Simulation summary

Cu_n (n = 2) on an α-cristobalite SiO2(101) slab with 4.9 surface Si-H bonds per nm², unreacted with the surface
functional: GGA-PBEsol
remark: the same calculation in r2SCAN+rVV10 missed its lab check
energy of the heaped or upright form less the flat-lying form: 0.46 eV